{"compound": "Dy₂Cu(SO₄)₂(TeO₃)₂", "space_group": "P1̄", "method": "r2SCAN+U", "largest spin moment within a sphere without 4f moments [μB]": 0.72}